Task: estimate the DFT-HSE06 result for O-vacancy defect near the interface between GeO₂ and Ge(001) (3.5 Å from interface 2 in a-GeO₂, coordinated by 2 Ge) (remark: one site in one model; one charge is only metastable; this method missed its lab check).
Answer: transition level above valence band of Ge (0/-1) 0.95 eV, transition level below conduction band of Ge (0/-1) -0.28 eV, transition level above valence band of amorphous GeO2 (0/-1) 4.22 eV, transition level below conduction band of amorphous GeO2 (0/-1) 0.97 eV, transition level above valence band of Ge (-1/-2) 1.29 eV and transition level below conduction band of Ge (-1/-2) -0.63 eV

Task: estimate the TASK result for a Ge dangling bond (backed by two Ge and one O) with B in place of the Ge near the interface of Al2O3 on Ge(001) (0.8 Å into the Ge from interface 1, the upper (001) face of Ge against Al2O3) (remark: one site in one model; the defect moves or rebonds away from this site; the same calculation in HSE06 missed its lab check).
Answer: transition level above valence band of Ge (0/-1) 0.28 eV and transition level above valence band of Ge (-1/-2) 0.49 eV

Q: What does HISS give for interstitial H near the interface of pseudomorphic Ge on Si(001) (2.7 Å into the Si from interface 1, bonded to 1 Ge + 1 Si at charge +1, bonded to 1 Si at charge -1) (remark: one site in one model; one charge is only metastable; the same calculation in HSE06 missed its lab check)?
A: The transition level above valence band of Ge (0/-1) is -0.30 eV.

Task: estimate the HISS result for a Ge dangling bond (backed by three Ge) near the interface of HfO2 on Ge(001) (0.6 Å into the Ge from interface 2, the lower (001) face of Ge against HfO2) (remark: one site in one model; the same calculation in HSE06 failed its lab check on Si and SiC).
Answer: transition level above valence band of Ge (0/-1) 0.25 eV